[r2SCAN] Ti8AgZn3 (P4/mmm): K0 = 122 GPa
[r2SCAN] ZnGe2As3 (Cc): mean atoms-in-molecules (AIM) charge on Zn = 0.57 e, mean atoms-in-molecules (AIM) charge on Ge = 0.46 e, mean atoms-in-molecules (AIM) charge on As = -0.49 e